Computed values

Q: What does rVV10 give for PtV2SnS8 (space group P2/m)?
A: The V/N is 19.9 Å^3/atom.

Q: What does r²SCAN give for orthorhombic InWN3 (space group Pmc21, No. 26) (+3% biaxial strain in the (001) plane, other dimensions held)?
A: The calculated band gap is 1.26 eV.